{"formula": "TlBiTe2(10-14) grown on AlP(110)", "xc": "r2SCAN+rVV10", "W_sep [J/m²]": 0.534, "minimum distance across the interface d_min [Å]": 2.47, "interface dipole (ID) [eV]": -0.756}
{"formula": "TiO2(100) [P42/mnm] grown on BaO(100)", "xc": "r2SCAN+rVV10", "W_sep [J/m²]": 0.477, "minimum distance across the interface d_min [Å]": 2.84, "interface dipole (ID) [eV]": 1.95}
{"formula": "NiTe2(0001)/Bi2OS2(001) Schottky contact", "xc": "r2SCAN+rVV10 with HSE06 band edges", "remark": "this method failed a lab check: a barrier's change between two metals on one substrate", "hole injection barrier [eV]": 0.899}
{"formula": "GaPO4(10-12)/Ca4Bi2O(001) stack", "xc": "r2SCAN+rVV10 with HSE06 band edges", "VBO (GaPO4 relative to Ca4Bi2O) [eV]": -4.54, "CBO (GaPO4 relative to Ca4Bi2O) [eV]": 1.25}